Simulation summary

Calculations on the (100) surface of tetragonal AgGaGe₂P₄ [I-42m] with r2SCAN meta-GGA yield a surface energy γ of 0.78 J/m^2.
Calculations on rhombohedral Nb₃As₂Te₂ [R3m] with r2SCAN+rVV10 yield a mean atomic volume of 21.5 Å³/atom.
Calculations on tetragonal Ta₉Fe₂₁Al₁₀ [P4/mmm] with r2SCAN meta-GGA yield a formation enthalpy of -0.25 eV per atom.
With r2SCAN meta-GGA, we obtain for orthorhombic RuOs [Pmma] a r2SCAN electron-phonon resistivity at 300 K in the lowest-resistivity direction of 6.90 micro-ohm cm, a resistivity anisotropy ρ_max/ρ_min (r2SCAN) of 1.21, an electrical resistivity due to phonon scattering at 77 K, calculated with Ziman's formula and the r2SCAN functional of 0.88 micro-ohm cm, a r2SCAN phonon-limited TCR at 300 K of 0.377 % per K, a Drude momentum relaxation time at T = 300 K calculated with r²SCAN of 10.6 fs and a ħω_p (r²SCAN) of 7.84 eV.
With r2SCAN+rVV10, we obtain for orthorhombic Ba₂AlSbTe₅ [Pnma] a D_calc of 5.41 g/cc, a formation energy ΔE_cp relative to the most competing phases of -18 meV atom⁻¹ and an atomization energy per atom of 3.79 eV per atom.
Calculations on α-NaAlO₂ [R-3m] (temperature: 300, grain: 20) with Boltzmann equation in r2SCAN yield an average lattice thermal conductivity at 300 K from the Boltzmann transport equation with r2SCAN of 22.98 W m⁻¹ K⁻¹, a smallest eigenvalue of the κ_L tensor at 300 K (r2SCAN-BTE) of 13.26 W m⁻¹ K⁻¹, a κ_ph anisotropy ratio (max/min, 300 K, r2SCAN-BTE) of 2.10, a mean fractional phonon linewidth at T = 300 K from r²SCAN Boltzmann transport calculations of 1.06 %, an off-diagonal fraction κ_OD/κ_L at 300 K (BTE, r2SCAN) of 1.03 % and an average lattice thermal conductivity at 300 K for a grain size of 20 nm (r2SCAN) of 11.7 W m⁻¹ K⁻¹.
Calculations on orthorhombic Zn₄Te₃S [Pmc2₁] with r2SCANh yield a mean atomic volume of 26.1 Å³/atom.
Calculations on Hg(IO3)2 [P21] with an optimally tuned hybrid with spin-orbit coupling yield a calculated E_gap of 4.48 eV.
With r2SCAN+rVV10, we obtain for orthorhombic Ca₂Pb [Pnma] a mean atomic volume of 32.0 Å³/atom.
Calculations on CaNd2Te8Se2 [P-4m2] with vdW-DF3-opt2 yield a mean atomic volume of 30.3 Å³/atom.
Calculations on monoclinic MgPa₂O₆ [C2/c] with r2SCAN0 yield a formation enthalpy of -3.78 eV per atom.
Calculations on cubic Cs₄CdGa₁₂Sb₆P₄ [I-43m] with HSE06 hybrid DFT yield a calculated smallest valence-to-conduction band separation at the same k-point of 1.45 eV.
Calculations on TmHO [Pnma] with r2SCAN meta-GGA yield a formation enthalpy of -2.56 eV per atom.
With HSE06 hybrid DFT, we obtain for orthorhombic Cs₂RbVTe₄ [Pnma] a calculated E_gap of 1.71 eV.
With r2SCAN meta-GGA, we obtain for rhombohedral Pt₃WO₆ [R-3] a modulus of rigidity (G) of 98 GPa and a Young's modulus (Y) of 258 GPa.
Calculations on tetragonal HgZn₂Se₃ [P4₂/mnm] with HSE06 hybrid DFT yield a calculated smallest valence-to-conduction band separation at the same k-point of 1.57 eV and a calculated SOC-corrected band gap of 1.44 eV.